First-principles data

## diffusion of the N vacancy along the Σ5 (001) twist grain boundary in rock-salt TiN
PBEsol results
remark: not checked against measurements
segregation energy from the same defect in bulk TiN (negative if bound): -1.06 eV